DFT results

crystal & symmetry & system & theory & remark & result \\
\hline
MgGe2 & P6/mmm & - & WC & - & DOS near EF (about ±0.2 eV) 0.412 states/eV per atom; average Fermi velocity 11.11 10⁵ m/s; energy per atom referenced to the R3̄m structure 82.89 meV per atom \\
orthorhombic MoNb₂HfAs₄ & No. 25 & on the lattice of TaNb2MoAs4 & LDA & doubtful: the average over energy may be far from the value at the Fermi level itself, and can even change the other way & DOS near EF (about ±0.2 eV) 0.323 states/eV per atom \\
trigonal Ge₂Ga₂S₅ & No. 164 & - & r2SCAN & - & DOS near EF (about ±0.2 eV) 0.096 states/eV per atom \\
monoclinic FeMn₃B₃C & No. 6 & +2.4% biaxial strain in the (001) plane, other dimensions held & HSE06 & doubtful: it relaxed to a cell whose proportions differ from the given one's by over 8% & DOS near EF (about ±0.2 eV) 0.224 states/eV per atom; spin polarization ratio near the Fermi energy -22.23 %; maximum site-projected spin moment 3.545 Bohr magnetons; strain energy 12.95 meV per atom; avg. in-plane stress (+ = tension) 8.994 GPa \\
cubic GaCuPtSc & No. 216 & - & HSE06 & - & DOS near EF (about ±0.2 eV) 0.388 states/eV per atom; average Fermi velocity 7.300 10⁵ m/s \\
SrCa3Cu4 & P3m1 & +2% uniaxial strain along [1-100] & r2SCAN+SOC & - & DOS near EF (about ±0.2 eV) 0.519 states/eV per atom \\
monoclinic HgCu₂GeSeTe₃ & No. 8 & - & rev-vdW-DF2 & - & DOS near EF (about ±0.2 eV) 0.081 states/eV per atom \\
beta-Pu₂O₃ & - & +3.6% uniaxial strain along [11-20] & SOGGA11 & doubtful & DOS near EF (about ±0.2 eV) 1.800 states/eV per atom; spin polarization ratio near the Fermi energy 100 % \\
hexagonal In₃Cu₂Ti₃ & No. 189 & +0.8% biaxial strain in the (0001) plane & TM & - & DOS near EF (about ±0.2 eV) 0.744 states/eV per atom; spin polarization ratio near the Fermi energy -34.12 %; maximum site-projected spin moment 0.160 Bohr magnetons \\
cubic Co₄IrZr & No. 216 & - & r2SCAN & - & DOS near EF (about ±0.2 eV) 0.823 states/eV per atom; spin polarization ratio near the Fermi energy -44.13 %; Hill-averaged shear modulus GH 81.72 GPa; isotropic Young's modulus in the Voigt–Reuss–Hill (VRH) scheme 217.7 GPa; single-crystal elastic constant C11 322.1 GPa; single-crystal elastic constant C12 163.2 GPa \\
rhombohedral Fe₃VTa₂ & No. 166 & +4.5% biaxial strain in the (0001) plane & r2SCAN & doubtful & DOS near EF (about ±0.2 eV) 0.806 states/eV per atom; spin polarization ratio near the Fermi energy 24.31 %; maximum site-projected spin moment 2.501 Bohr magnetons; strain energy 58.30 meV per atom; avg. in-plane stress (+ = tension) 13.57 GPa \\
orthorhombic Cu₂U & No. 63 & - & PBEsol+SOC & - & DOS near EF (about ±0.2 eV) 1.786 states/eV per atom; maximum site-projected spin moment 1.919 Bohr magnetons; largest absolute orbital contribution to an atom's magnetic moment 1.573 Bohr magnetons \\